{"formula": "C on O's site in a stack of monoclinic HfO2(010) between TiN(001) electrodes", "case": "2.2 Å from the electrode's outer plane at interface 1, at a site bonded to 3 Hf + 1 Ti, 9.4×10¹³ per cm²", "xc": "LAK", "remark": "one site in one model; includes another atom's leaving its site; includes a wider rearrangement of the stack; not checked against measurements", "formation energy E_form at the metal electrode's Fermi level (chemical potentials from graphite and the O2 molecule) [eV]": 4.61}
{"formula": "substitutional La_Hf in a TiN(111)/o-Hf0.5Zr0.5O2/TiN(111) stack", "case": "7.7 Å from the electrode's outer plane at interface 2, in the orthorhombic Hf0.5Zr0.5O2, at a site bonded to 7 O, 6.3×10¹³ per cm²", "xc": "LAK", "remark": "one site in one model; far spins add noise; not checked against measurements", "formation energy at the electrode Fermi level, referenced to dhcp La and hcp Hf [eV]": 0.42}
{"formula": "O vacancy in an m-HfO2(001) stack contacted on both sides by TaN(001) electrodes", "case": "2.0 Å from the electrode's outer plane at interface 1, at a site bonded to 2 Hf + 1 Ta, 7.5×10¹³ per cm²", "xc": "LAK", "remark": "one site in one model; the defect moves or rebonds away from this site; not checked against measurements", "formation energy at the metal gate Fermi level, chemical potential from O2 molecules [eV]": 4.86, "energy to transfer this site's O into an inner interstitial site of the electrode (negative if energetically favourable) [eV]": 2.73, "O scavenging energy, site to pre-existing electrode N vacancy (negative if favorable) [eV]": 2.68, "ΔE for O transfer from this site to the nearest interface (negative = exothermic) [eV]": -1.37}
{"formula": "O on N's site in a stack of monoclinic ZrO2(010) between TiN(001) electrodes with 5.5 more O per nm²", "case": "in the electrode's outer plane at interface 1, at a site bonded to 5 Ti, 9.2×10¹³ per cm²", "xc": "LAK", "remark": "one site in one model; not checked against measurements", "E_form (EF = electrode Fermi level, μ referenced to molecular O2 and N2) [eV]": -2.56}
{"formula": "Si on Hf's site in a stack of monoclinic HfO2(010) between W(110) electrodes with 5.6 more O per nm²", "case": "2.0 Å from the electrode's outer plane at interface 1, at a site bonded to 6 O, 9.4×10¹³ per cm²", "xc": "LAK", "remark": "one site in one model; includes another atom's leaving its site; includes a wider rearrangement of the stack; not checked against measurements", "formation energy ΔE_form at μe = electrode Fermi energy (reference phases: Si and HCP Hf) [eV]": 3.14}
{"formula": "O interstitial in a metal–insulator–metal stack of amorphous HfO2 with Ru(0001) electrodes", "case": "3.5 Å inside the electrode from interface 1, 10.5×10¹³ per cm²", "xc": "LAK", "remark": "one site in one model; not checked against measurements", "formation energy at the metal gate Fermi level, chemical potential from O2 molecules [eV]": 1.10}